HSE06+D3 run on monoclinic ordered Sb2S0.5Te2.5 in C2/m, No. 12, nanosheet, 2 monolayers finished: EA = 4.28 eV
r2SCAN+rVV10 run on rhombohedral Cs4CdNi3F12 in R-3m, No. 166 finished: largest on-site spin moment = 1.747 Bohr magnetons
vdW-DF3-opt2 run on monoclinic ordered CuIn0.5Al0.5SSe(100) slab in C2, No. 5, thickness t = 13.8 Å finished: theoretical minimum vertical band gap = 1.068 eV
optB88-vdW run on cubic palladium diselenide (PdSe2) in Pa-3, No. 205, Na_Pd, 1/8 substitution (remark: doubtful: it includes the strain energy of another functional's geometry) finished: substitutional energy = -1.03 eV